| Compound | Space group | System | Functional | Shear modulus (VRH average) [GPa] | Isotropic Young's modulus in the Voigt–Reuss–Hill (VRH) scheme [GPa] | Hill-averaged Poisson ratio | Aggregate compressional wave velocity VP [km s⁻¹] | Transverse elastic wave velocity in the polycrystal [km s⁻¹] | ΘD (elastic) [K] |
|---|---|---|---|---|---|---|---|---|---|
| Al2RhRu | P4/mmm, No. 123 | 1/1 superlattice | PET-OMAD-S (machine-learned potential) | 108.1 | 274.1 | 0.268 | 6.458 | 3.637 | 511.0 |